Simulation summary

formula  symmetry  theory  result
AgCuIn2Sn2S8  Imm2, #44  r²SCAN  Ag root mean square displacement (1D RMSD) at 0 K 0.047 Å; Cu root mean square displacement (1D RMSD) at 0 K 0.058 Å; In root mean square displacement (1D RMSD) at 0 K 0.041 Å; Sn root mean square displacement (1D RMSD) at 0 K 0.038 Å; S root mean square displacement (1D RMSD) at 0 K 0.050 Å
MgZr2O5  Cmcm, #63  r²SCAN  Mg root mean square displacement (1D RMSD) at 0 K 0.052 Å; Zr root mean square displacement (1D RMSD) at 0 K 0.033 Å; O root mean square displacement (1D RMSD) at 0 K 0.057 Å
ZnAlBS4  I-4, #82  r²SCAN  Zn root mean square displacement (1D RMSD) at 0 K 0.046 Å; Al root mean square displacement (1D RMSD) at 0 K 0.050 Å; B root mean square displacement (1D RMSD) at 0 K 0.058 Å; S root mean square displacement (1D RMSD) at 0 K 0.050 Å
BaAgP  P6_3/mmc, #194  r²SCAN+rVV10  Ba root mean square displacement (1D RMSD) at 0 K 0.039 Å; Ag root mean square displacement (1D RMSD) at 0 K 0.043 Å; P root mean square displacement (1D RMSD) at 0 K 0.055 Å
Tm2Ge2O7  P41212  r²SCAN  Tm root mean square displacement (1D RMSD) at 0 K 0.029 Å; Ge root mean square displacement (1D RMSD) at 0 K 0.034 Å; O root mean square displacement (1D RMSD) at 0 K 0.057 Å
La6NbO12  R-3, #148  r²SCAN  La root mean square displacement (1D RMSD) at 0 K 0.035 Å; Nb root mean square displacement (1D RMSD) at 0 K 0.034 Å; O root mean square displacement (1D RMSD) at 0 K 0.061 Å
Ba3Sr9Al4O16F4  P422, #89  r²SCAN  Ba root mean square displacement (1D RMSD) at 0 K 0.036 Å; Sr root mean square displacement (1D RMSD) at 0 K 0.039 Å; Al root mean square displacement (1D RMSD) at 0 K 0.043 Å; O root mean square displacement (1D RMSD) at 0 K 0.061 Å; F root mean square displacement (1D RMSD) at 0 K 0.062 Å
CoAlCr4S8  F-43m  r²SCAN  Co root mean square displacement (1D RMSD) at 0 K 0.045 Å; Al root mean square displacement (1D RMSD) at 0 K 0.049 Å; Cr root mean square displacement (1D RMSD) at 0 K 0.041 Å; S root mean square displacement (1D RMSD) at 0 K 0.047 Å
Ba4CeMn3O12  R-3m  r²SCAN+U  Ba root mean square displacement (1D RMSD) at 0 K 0.038 Å; Ce root mean square displacement (1D RMSD) at 0 K 0.029 Å; Mn root mean square displacement (1D RMSD) at 0 K 0.035 Å; O root mean square displacement (1D RMSD) at 0 K 0.060 Å
CdInPSe  R3m, #160  r²SCAN+rVV10  Cd root mean square displacement (1D RMSD) at 0 K 0.047 Å; In root mean square displacement (1D RMSD) at 0 K 0.042 Å; P root mean square displacement (1D RMSD) at 0 K 0.050 Å; Se root mean square displacement (1D RMSD) at 0 K 0.045 Å
B2 KBr  -  r²SCAN+rVV10  K root mean square displacement (1D RMSD) at 0 K 0.068 Å; Br root mean square displacement (1D RMSD) at 0 K 0.054 Å
AgBi4F13  I-4  r²SCAN  Ag root mean square displacement (1D RMSD) at 0 K 0.052 Å; Bi root mean square displacement (1D RMSD) at 0 K 0.033 Å; F root mean square displacement (1D RMSD) at 0 K 0.065 Å
AgCrSnS4  Imma, #74  r²SCAN  Ag root mean square displacement (1D RMSD) at 0 K 0.046 Å; Cr root mean square displacement (1D RMSD) at 0 K 0.042 Å; Sn root mean square displacement (1D RMSD) at 0 K 0.038 Å; S root mean square displacement (1D RMSD) at 0 K 0.049 Å
Ga2P3O9F3  P63/m  r²SCAN  Ga root mean square displacement (1D RMSD) at 0 K 0.040 Å; P root mean square displacement (1D RMSD) at 0 K 0.041 Å; O root mean square displacement (1D RMSD) at 0 K 0.061 Å; F root mean square displacement (1D RMSD) at 0 K 0.066 Å
LaAlTe3  C2/m, #12  r²SCAN+rVV10  La root mean square displacement (1D RMSD) at 0 K 0.039 Å; Al root mean square displacement (1D RMSD) at 0 K 0.056 Å; Te root mean square displacement (1D RMSD) at 0 K 0.042 Å
olivine-type NaTmGeO4  -  r²SCAN  Na root mean square displacement (1D RMSD) at 0 K 0.063 Å; Tm root mean square displacement (1D RMSD) at 0 K 0.030 Å; Ge root mean square displacement (1D RMSD) at 0 K 0.035 Å; O root mean square displacement (1D RMSD) at 0 K 0.057 Å